{"compound": "Hf3O8Pb", "space_group": "Immm", "system": "under biaxial strain of -1% in the (001) plane", "method": "r2SCAN", "strain-induced change in total energy [meV per atom]": 4.324, "average in-plane stress (tensile positive) [GPa]": -5.480}
{"compound": "Zr2Ag3", "space_group": "P4/nmm", "system": "+2% biaxial strain in the (100) plane", "method": "r2SCAN", "remark": "doubtful", "strain-induced change in total energy [meV per atom]": 3.510}
{"compound": "powellite (CaMoO4)", "system": "under biaxial strain of -0.5% in the (110) plane", "method": "PBEsol", "strain-induced change in total energy [meV per atom]": 0.264, "average in-plane stress (tensile positive) [GPa]": -0.660}
{"compound": "MoS4W", "space_group": "P-6m2", "system": "under biaxial strain of +3% in the (0001) plane", "method": "rev-vdW-DF2", "strain-induced change in total energy [meV per atom]": 26.70, "average in-plane stress (tensile positive) [GPa]": 7.580}
{"compound": "zinc-blende AlP", "space_group": "F-43m", "system": "[110]–[001] shear strain: +3%", "method": "PET-OMat-S (machine-learned potential)", "strain-induced change in total energy [meV per atom]": 3.553, "shear stress [GPa]": 1.818}
{"compound": "MoPd4", "space_group": "R-3m", "system": "+1.5% biaxial strain in the (0001) plane", "method": "MEAM (force field)", "strain-induced change in total energy [meV per atom]": 5.166, "average in-plane stress (tensile positive) [GPa]": 3.549}
{"compound": "CdHgSSe3Zn2", "space_group": "Cm", "system": "under biaxial strain of -0.75% in the (001) plane", "method": "PET-OMat-S (machine-learned potential)", "strain-induced change in total energy [meV per atom]": 0.633, "average in-plane stress (tensile positive) [GPa]": -0.532}
{"compound": "Na2PdH6", "space_group": "Fm-3m", "system": "+1% uniaxial strain along [001]", "method": "r²SCAN+D3(BJ)", "strain-induced change in total energy [meV per atom]": 0.130, "applied uniaxial stress (σ > 0 for tension) [GPa]": 0.411}
{"compound": "B2CaO6Si", "space_group": "R-3", "system": "under biaxial strain of +1% in the (11-20) plane", "method": "MACE-MPA-0 (machine-learned potential)", "strain-induced change in total energy [meV per atom]": 1.719, "average in-plane stress (tensile positive) [GPa]": 2.797}
{"compound": "wurtzite ZnO", "space_group": "P63mc", "system": "+3% shear strain between [1-100] and [11-20]", "method": "BLYP", "strain-induced change in total energy [meV per atom]": 2.499, "shear stress [GPa]": 1.127}
{"compound": "C54-Si2Ti", "system": "-1.2% strain applied along the [100] axis", "method": "MACE-MPA-0 (machine-learned potential)", "strain-induced change in total energy [meV per atom]": 1.488, "applied uniaxial stress (σ > 0 for tension) [GPa]": -2.839}
{"compound": "CdHg2S3TeZn", "space_group": "Amm2", "system": "[010]–[001] shear strain: +6.75%", "method": "PBEsol", "strain-induced change in total energy [meV per atom]": 10.12, "shear stress [GPa]": 1.866}
{"compound": "CSiSn", "space_group": "P-3m1", "system": "+3% strain applied along the [1-100] axis", "method": "HSE06", "strain-induced change in total energy [meV per atom]": 9.878, "applied uniaxial stress (σ > 0 for tension) [GPa]": 5.846}
{"compound": "BCLa4Pd2Zn2", "space_group": "I4/mmm", "system": "-1.2% strain applied along the [100] axis", "method": "PET-MAD-S 1.6 (machine-learned potential)", "strain-induced change in total energy [meV per atom]": 0.299, "applied uniaxial stress (σ > 0 for tension) [GPa]": -0.400}
{"compound": "CdMg2O4Zn", "space_group": "P-4m2", "system": "-0.5% strain applied along the [001] axis", "method": "PBEsol", "strain-induced change in total energy [meV per atom]": 0.048, "applied uniaxial stress (σ > 0 for tension) [GPa]": -0.212}
{"compound": "AlB2N3", "space_group": "Cm", "system": "-2% strain applied along the [100] axis", "method": "vdW-DF-cx", "strain-induced change in total energy [meV per atom]": 2.587, "applied uniaxial stress (σ > 0 for tension) [GPa]": -4.902}
{"compound": "Pb2SSe3Sn2", "space_group": "Pmm2", "system": "-0.75% strain applied along the [010] axis", "method": "r²SCAN+SOC", "strain-induced change in total energy [meV per atom]": 0.608, "applied uniaxial stress (σ > 0 for tension) [GPa]": -0.947}
{"compound": "Co2MnSn", "space_group": "Fm-3m", "system": "-1.5% strain applied along the [110] axis", "method": "HSE06", "remark": "doubtful", "strain-induced change in total energy [meV per atom]": 1.963, "applied uniaxial stress (σ > 0 for tension) [GPa]": -2.859}
{"compound": "HfSnPtSe6", "space_group": "R3", "system": "-1.2% biaxial strain in the (0001) plane", "method": "vdW-DF3-opt2", "strain-induced change in total energy [meV per atom]": 2.653, "average in-plane stress (tensile positive) [GPa]": -1.283}
{"compound": "MgS3Se3Zn5", "space_group": "P3m1", "system": "+2.4% biaxial (0001) strain at constant perpendicular cell length", "method": "OFR2", "strain-induced change in total energy [meV per atom]": 12.07, "average in-plane stress (tensile positive) [GPa]": 3.759}
{"compound": "AlAs4In4P", "space_group": "Imm2", "system": "+3% strain applied along the [100] axis", "method": "r2SCAN", "strain-induced change in total energy [meV per atom]": 6.248, "applied uniaxial stress (σ > 0 for tension) [GPa]": 2.469}
{"compound": "chalcopyrite AgAlS2", "system": "+2% axial strain along [001] at fixed cross-section", "method": "PET-OMAD-S (machine-learned potential)", "strain-induced change in total energy [meV per atom]": 2.156, "applied uniaxial stress (σ > 0 for tension) [GPa]": 1.663}
{"compound": "Bi2O4Sr", "space_group": "C2/m", "system": "under biaxial strain of +0.75% in the (100) plane", "method": "rVV10", "strain-induced change in total energy [meV per atom]": 0.517, "average in-plane stress (tensile positive) [GPa]": 0.596}
{"compound": "Cd3S2Se4Zn3", "space_group": "P3m1", "system": "-0.8% strain applied along the [1-100] axis", "method": "PET-OMat-S (machine-learned potential)", "strain-induced change in total energy [meV per atom]": 0.262, "applied uniaxial stress (σ > 0 for tension) [GPa]": -0.421}
{"compound": "Ag2Cu2LaLuZn6", "space_group": "Imm2", "system": "+1.6% biaxial (010) strain at constant perpendicular cell length", "method": "SevenNet-l3i5 (machine-learned potential)", "strain-induced change in total energy [meV per atom]": 4.717, "average in-plane stress (tensile positive) [GPa]": 2.539}
{"compound": "Cd3Mg2S5", "space_group": "Imm2", "system": "under biaxial strain of -1% in the (100) plane", "method": "r2SCAN", "strain-induced change in total energy [meV per atom]": 1.374, "average in-plane stress (tensile positive) [GPa]": -0.907}
{"compound": "layered hexagonal MgMoN2", "system": "under biaxial strain of -3% in the (10-10) plane", "method": "r2SCAN", "strain-induced change in total energy [meV per atom]": 35.43, "average in-plane stress (tensile positive) [GPa]": -20.29}
{"compound": "InAl4P4As", "space_group": "R3m", "system": "+2% uniaxial strain along [1-100]", "method": "r2SCAN", "strain-induced change in total energy [meV per atom]": 3.309, "applied uniaxial stress (σ > 0 for tension) [GPa]": 2.425}
{"compound": "InLiPtZr", "space_group": "F-43m", "system": "+2% biaxial (001) strain at constant perpendicular cell length", "method": "vdW-DF3-opt2", "strain-induced change in total energy [meV per atom]": 10.99, "average in-plane stress (tensile positive) [GPa]": 4.990}
{"compound": "Ge3Y", "space_group": "Cmcm", "system": "under biaxial strain of +1.6% in the (010) plane", "method": "MACE-MPA-0 (machine-learned potential)", "strain-induced change in total energy [meV per atom]": 4.800, "average in-plane stress (tensile positive) [GPa]": 2.224}
{"compound": "In2Ga2SSe3", "space_group": "Pm", "system": "-1% biaxial strain in the (001) plane", "method": "r²SCAN+D4", "strain-induced change in total energy [meV per atom]": 1.719, "average in-plane stress (tensile positive) [GPa]": -1.062}
{"compound": "LaPtSi", "space_group": "I4_1md", "system": "under biaxial strain of -1.5% in the (001) plane", "method": "HSE06", "remark": "doubtful", "strain-induced change in total energy [meV per atom]": 4.852}